Simulation summary

Task: estimate the r²SCAN result for orthorhombic ClFSr (space group Pnma, No. 62).
Answer: total magnetic moment per atom 0.00 μB/atom